DFT results

bare Mo(110) slab, surface Mo atom (bonded to H and 10 Mo; level with the adsorbate-free surface's top heavy atom; one of 6 alike) beside reacted AsH3 (split into As (on Mo) and 3 × H (on Mo)), coverage 0.89 per nm²
functional: PBEsol ΔSCF on r2SCAN+rVV10 geometries
remark: its lab check passed, but had no case like this; other products may be lower
Mo 3d5/2 binding energy (referenced to the Fermi level, calibrated to one measured line): 227.71 eV
molybdenum 3d5/2 core-electron binding energy shift (ΔCEBE) from the same level in the substrate: -0.19 eV